First-principles data

- GaSi3N5 [No. 4]: r²SCAN average volume per atom 10.6 Å³/atom
- Ba2MgMn3N4 [P-6m2]: r²SCAN average volume per atom 15.1 Å³/atom
- Al2BiSe5 [No. 15]: r2SCAN+rVV10 average volume per atom 28.5 Å³/atom
- NiBi2S5 [No. 2]: r2SCAN+rVV10 average volume per atom 23.6 Å³/atom
- Y4O5 [No. 215]: r²SCAN average volume per atom 16.8 Å³/atom
- RuCaO5 [No. 9]: r²SCAN average volume per atom 14.5 Å³/atom
- Zr3B2P8O24F10 [No. 2]: r2SCAN+rVV10 average volume per atom 13.4 Å³/atom
- Zn3Li2P2H2 [No. 156]: r²SCAN average volume per atom 17.3 Å³/atom
- Bi4Sn2AuNi [No. 12]: r2SCAN+rVV10 average volume per atom 27.4 Å³/atom
- HfIn2Cu5Cs4F24 [No. 2]: r2SCAN+U average volume per atom 16.6 Å³/atom
- GeSb2Se6 [Cm]: r2SCAN+rVV10 average volume per atom 27.2 Å³/atom
- SnSb2Se3S [No. 26]: r2SCAN+rVV10 average volume per atom 27.2 Å³/atom
- V6KSe8 [No. 1]: r2SCAN+rVV10 average volume per atom 20.1 Å³/atom
- TiAgLa2O6 [No. 14]: HSE average volume per atom 13.7 Å³/atom
- TaCuBa2Te5 [No. 2]: r²SCAN average volume per atom 34.4 Å³/atom
- TiSrBaF6 [No. 11]: r2SCAN+U average volume per atom 15.8 Å³/atom
- MnLa2SrO6 [No. 2]: r2SCAN+U average volume per atom 13.6 Å³/atom
- dibarium ferrite (Ba2Fe2O5) [No. 40]: r²SCAN average volume per atom 14.9 Å³/atom
- MoGe3P5 [P21/m], no spin: r2SCAN+rVV10 average volume per atom 19.9 Å³/atom
- La3Y2Si5 [C2/m]: r²SCAN average volume per atom 24.3 Å³/atom
- ZrZnTe3 [No. 12]: r2SCAN+rVV10 average volume per atom 30.4 Å³/atom
- FeScP [No. 62]: r²SCAN average volume per atom 14.4 Å³/atom
- BeMg2O3 [No. 36]: r²SCAN average volume per atom 8.4 Å³/atom
- CrCuF8 [No. 63]: r2SCAN+U+rVV10 average volume per atom 13.9 Å³/atom
- CoRhBi [Cmcm], no spin: r2SCAN+rVV10 average volume per atom 16.6 Å³/atom
- Sn3Ti [No. 64], NM calculation: r²SCAN average volume per atom 25.2 Å³/atom
- Rh13Mn3Er4B4 [No. 38]: r²SCAN average volume per atom 14.9 Å³/atom
- AlGa5As6 [No. 185]: r²SCAN average volume per atom 22.8 Å³/atom
- IrOsTa [No. 62]: r²SCAN average volume per atom 15.3 Å³/atom
- Sn2MoNb [No. 164]: r²SCAN average volume per atom 25.6 Å³/atom
- GaSc3N4 [No. 10]: r²SCAN average volume per atom 11.5 Å³/atom
- MoInAuS4 [No. 7]: r2SCAN+rVV10 average volume per atom 21.7 Å³/atom